Computed values

Crystal; Space group; Method; Remark; Net magnetic moment [μB/atom]
monoclinic Ba2NiGe2P5; P2_1/c, No. 14; r2SCAN; -; 0.00
trigonal La3NiO4; P-3m1, No. 164; r2SCAN; the magnetic order is undecided; 0.02
Sc2S3; R-3m; r2SCAN+rVV10; -; 0.00
tetragonal SrMn2As2; I4/mmm, No. 139; r2SCAN; -; 0.00
CoGaNbS4; P21/m; r2SCAN+rVV10; -; 0.00
trigonal MgTaSbO6; P3, No. 143; r2SCAN+rVV10; -; 0.00
Ta7Ge4; C2/m; r2SCAN; -; 0.00
monoclinic LiFeRh2O5; P2_1/m, No. 11; r2SCAN+U; -; 0.00
tetragonal MgFe2Ni3Sb3; I-4m2, No. 119; r2SCAN; -; 0.00
monoclinic Fe3ReO8; C2, No. 5; r2SCAN; -; 0.00
trigonal MoIrAl3; P-3m1, No. 164; r2SCAN; -; 0.00
K4Ti5(CN2)10; C2/m; r2SCAN; the magnetic order is undecided; 0.10
tetragonal Mn6Ga6AlSi5; P4mm, No. 99; r2SCAN; the magnetic order is undecided; 0.02
tetragonal Fe4Co3Al; P4/mbm, No. 127; r2SCAN; -; 1.89
W3Mo3Co4Be2C2; F-43m; PBEsol; -; 0.19
cubic LiFe2Pt; F-43m, No. 216; r2SCAN; -; 1.52
Mn3CoNi2; R32; r2SCAN; -; 1.01
orthorhombic AlGe4N5; Cmc2_1, No. 36; r2SCAN; -; 0.00
rhombohedral Ti4Ru3Cu3; R-3m, No. 166; r2SCAN; -; 0.00
monoclinic ZnGa2TiO6; C2, No. 5; r2SCAN; -; 0.00
orthorhombic V3Pd5Cu; Imm2, No. 44; r2SCAN; -; 0.00
orthorhombic ScNiAg3Bi3; Pmmn, No. 59; r2SCAN+rVV10; -; 0.00
Ti9Mo3Al4; Pm-3m; r2SCAN; -; 0.00
hexagonal Ti4Mn2AlC5; P6_3/mmc, No. 194; r2SCAN; -; 0.00
orthorhombic KCu2Ni2S3; Pmm2, No. 25; r2SCAN; the magnetic order is undecided; 0.30
hexagonal Hf3In2Ga; P6_3/mmc, No. 194; r2SCAN; -; 0.23
trigonal CaNF; P-3m1, No. 164; r2SCAN; the magnetic order is undecided; 0.01
orthorhombic Ir2PdGe; Pmc2_1, No. 26; r2SCAN; -; 0.00
cubic Laves phase ScCo2; -; r2SCAN; -; 0.70
tetragonal Ba3SrO3; P4/nmm, No. 129; r2SCAN; the magnetic order is undecided; 0.01
orthorhombic La2ScNiPt2C4; Pmm2, No. 25; r2SCAN; -; 0.00
NiIn3O6; P21/c; r2SCAN+U; -; 0.00